Within r2SCAN molecular dynamics, the recoil ejection of F from the surface of initially bare W(110), then modified (added F: 28.3 per nm²) (kick along the outward normal to the F atom, which has 1 F-W bond to the surface and is outermost, 0.85 nm² cell at 0 K, one trajectory after a recoil of 6.796 eV) is found to have a surface-normal KE of F (t = 6.84 fs) of 4.88 eV, a surface-normal KE of F (t = 15.42 fs) of 2.82 eV, a surface-normal KE of F (t = 26.8 fs) of 1.62 eV, a surface-normal KE of F (t = 38.49 fs) of 1.21 eV and a surface-normal KE of F (t = 54.56 fs) of 0.96 eV.
The recoil ejection of F from the surface of initially bare TiN(100), with N replaced by 3 F at 2.8 per nm² (kick along the outward normal to the F atom, which has 4 F-Ti bonds to the surface and lies 2.13 Å below the highest atom, 0.71 nm² cell at 0 K, one trajectory after a recoil of 7.93 eV) was studied in r2SCAN molecular dynamics (remark: the fragment may still share charge with the slab where its flight was stopped), where its surface-normal KE of F (t = 6.05 fs) equals 7.60 eV, its surface-normal KE of F (t = 12.34 fs) equals 6.69 eV, its surface-normal KE of F (t = 17.98 fs) equals 5.55 eV, its surface-normal KE of F (t = 25.53 fs) equals 4.18 eV, its surface-normal KE of F (t = 34.14 fs) equals 3.15 eV and its surface-normal KE of F (t = 43.79 fs) equals 2.44 eV.